DFT results

Formula, Symmetry, System, Theory, Remark, Result
orthorhombic TaCoSi (tantalum cobalt silicide), "Pnma, orthorhombic", -, HSE06 with spin–orbit coupling, -, "undoped conductivity over relaxation time (c, 300 K) 53 ×10¹⁸ per Ω m s; undoped conductivity over relaxation time (c, 600 K) 57 ×10¹⁸ per Ω m s; undoped conductivity over relaxation time (c, 900 K) 60 ×10¹⁸ per Ω m s"
alpha-Pd3Mg, "I4/mmm, tetragonal", -, r2SCAN, -, mean phonon frequency (Mg) 236 cm-1; mean phonon frequency (Pd) 131 cm-1
β-NaFeO2-type InLiS2, -, hole-type charge carriers, r²SCAN with spin–orbit coupling, -, Seebeck coefficient at 900 K (doping 1e+18 per cm³) 765 μV/K; Seebeck coefficient at 900 K (doping 1e+19 per cm³) 566 μV/K; Seebeck coefficient at 900 K (doping 1e+20 per cm³) 369 μV/K; Seebeck coefficient at 900 K (doping 1e+21 per cm³) 179 μV/K
monoclinic TiAsO4F, "C2/c, monoclinic", n-type carriers, r²SCAN with spin–orbit coupling, -, Seebeck coefficient at 600 K (doping 1e+18 per cm³) -780 μV/K; Seebeck coefficient at 600 K (doping 1e+19 per cm³) -582 μV/K; Seebeck coefficient at 600 K (doping 1e+20 per cm³) -384 μV/K; Seebeck coefficient at 600 K (doping 1e+21 per cm³) -192 μV/K
monoclinic Nb2RbPS10, "Pc, monoclinic", for T = 300 K, r2SCAN, -, frequency below which heat is carried in 100 nm grains (50%) 70 cm-1; frequency below which heat is carried in 100 nm grains (90%) 240 cm-1
monoclinic CsKNiC4N4, "C2/c, monoclinic", -, r2SCAN, -, mean on site force constant (Cs) 22 N/m; mean on site force constant (K) 31 N/m; mean on site force constant (Ni) 403 N/m; mean on site force constant (C) 718 N/m; mean on site force constant (N) 611 N/m
Nd3MnGaS7, P63, at 600 K, r2SCAN, -, lattice thermal conductivity 1.0 W/(m K); isotopically pure lattice thermal conductivity 1.0 W/(m K); lattice thermal conductivity in 100 nm grains 0.86 W/(m K); lattice thermal diffusivity 0.56 mm²/s; isochoric heat capacity 1.82 MJ/(m³ K); heat capacity weighted anharmonic linewidth percent of frequency 5.5
Y5RuCu4, P4/mmm, -, r2SCAN, -, plasma energy (a) 4.5 eV; plasma energy (c) 4.1 eV
tetragonal Ba2HfO4 (barium hafnium oxide), "I4/mmm, tetragonal", -, r2SCAN, -, electron Frohlich coupling 2.41; electron polaron binding 147 meV; electron polaron mass 0.89 m_e; hole Frohlich coupling 4.37; hole polaron binding 274 meV; hole polaron mass 5.8 m_e
monoclinic Sc6SiS5, "C2/m, monoclinic", -, r2SCAN, -, plasma energy 4.6 eV; root mean square Fermi speed 0.58 ×10⁶ m/s; states of both spins at Fermi level 0.45 per eV per atom; electron phonon coupling lambda 0.39; transport electron phonon coupling 0.48; phonon energy below which half of the transport coupling lies 22 meV
cubic ordered In0.25Ga0.75N, "P-43m, cubic", -, r2SCAN, signs depend on the cell's orientation, Pockels coefficient (r41) 0.81 pm/V
C12H18BaN8O10, C2, -, r²SCAN+rVV10, -, mean on site force constant (Ba) 106 N/m; mean on site force constant (C) 828 N/m; mean on site force constant (O) 385 N/m; mean on site force constant (N) 837 N/m; mean on site force constant (H) 236 N/m
monoclinic AuF (gold fluoride), "P21/m, monoclinic", -, r²SCAN with spin–orbit coupling, "The undoped crystal's own electrons and holes change the coefficient by 10 μV/K or more up to 10²⁰ per cm³ at 300 K, up to 10²⁰ at 600 K and up to 10²⁰ at 900 K, and the second set's often at heavier doping and lower temperature too. Those values hang on the overlap, and on giving electrons and holes the same relaxation time. r2SCAN can close a real gap. HSE06 gives these bands a gap of 0.23 eV", "undoped conductivity over relaxation time (third, 300 K) 2.2 ×10¹⁸ per Ω m s; undoped conductivity over relaxation time (third, 600 K) 3.2 ×10¹⁸ per Ω m s; undoped conductivity over relaxation time (third, 900 K) 4.1 ×10¹⁸ per Ω m s"
tetragonal Zr2La2O5Se2, "I4/mmm, tetragonal", n-type carriers, HSE06 with spin–orbit coupling, -, Seebeck coefficient at 300 K (doping 1e+18 per cm³) -458 μV/K; Seebeck coefficient at 300 K (doping 1e+19 per cm³) -263 μV/K; Seebeck coefficient at 300 K (doping 1e+20 per cm³) -110 μV/K; Seebeck coefficient at 300 K (doping 1e+21 per cm³) -34 μV/K
tetragonal HoIrSi3 (holmium iridium silicide), "I4mm, tetragonal", -, r²SCAN with spin–orbit coupling, "The undoped crystal's own electrons and holes change the coefficient by 10 μV/K or more up to 10²¹ per cm³ at 300 K, up to 10²¹ at 600 K and up to 10²¹ at 900 K, and the second set's often at heavier doping and lower temperature too. Those values hang on the overlap, and on giving electrons and holes the same relaxation time. In the DFT code and without spin-orbit coupling, HSE06 gives these bands no gap", undoped carriers of each sign (300 K) 3.4e+21 per cm³; undoped carriers of each sign (600 K) 3.5e+21 per cm³; undoped carriers of each sign (900 K) 3.5e+21 per cm³
monoclinic BaMnV2O8 (barium manganese vanadium oxide), "C2/m, monoclinic", -, r²SCAN+U, has imaginary modes, most imaginary phonon frequency -36 cm-1; highest phonon frequency 983 cm-1; highest longitudinal phonon frequency at gamma 963 cm-1